{"compound": "Ag₂In₂Sn", "space_group": "No. 127", "system": "(100) surface plane, thickness t = 12.3 Å", "method": "HSE06", "electron work function [eV]": 4.11}
{"compound": "LaRhAsF", "space_group": "P4/nmm", "system": "(101) surface, 10.9 Å film", "method": "r2SCAN", "electron work function [eV]": 2.54}
{"compound": "RhSn₄", "space_group": "No. 68", "system": "(110) surface plane, thickness t = 11.1 Å", "method": "r2SCAN", "electron work function [eV]": 4.28}
{"compound": "ordered W₀.₅Mo₀.₅Ru₃", "space_group": "No. 164", "system": "(0001) surface plane, thickness t = 8.6 Å", "method": "HSE06", "electron work function [eV]": 4.65}
{"compound": "Ta₅Te₂", "space_group": "No. 139", "system": "ultrathin sheet, 2L", "method": "rVV10", "electron work function [eV]": 4.03}
{"compound": "TaNi₂Al₃", "space_group": "No. 123", "system": "(110) surface plane, thickness t = 8.1 Å", "method": "PBEsol", "electron work function [eV]": 4.56}
{"compound": "Ti₂SnN", "system": "slab model of the (112̄0) surface, thickness ≈ 8 Å, indices referred to the ordered cell", "method": "vdW-DF-cx", "electron work function [eV]": 3.33}
{"compound": "Hf3In4", "space_group": "P4/mbm", "system": "(100) surface, 15.2 Å film", "method": "HSE12", "electron work function [eV]": 3.77}
{"compound": "MgZrSb", "space_group": "P4/nmm", "system": "(100) surface, 10.8 Å film", "method": "SOGGA", "electron work function [eV]": 3.89}
{"compound": "PdAu", "system": "slab model of the (100) surface, ~9 Å thick ({0001} of the parent hexagonal lattice), outermost Au replaced by Hg", "method": "PBEsol", "remark": "doubtful: the cells may differ in a second way, such as a distortion that only some of them made, so their differences needn't come from the stated change", "electron work function [eV]": 4.83}
{"compound": "ε-HFeO₂", "system": "(100) surface plane, thickness t = 8.3 Å", "method": "LDA", "remark": "doubtful", "electron work function [eV]": 5.58}
{"compound": "ordered Zr₀.₅Ti₀.₅SeTe", "system": "neutral Ti on the Te site in a sheet, 36-site supercell", "method": "PBEsol", "remark": "doubtful", "electron work function [eV]": 4.70}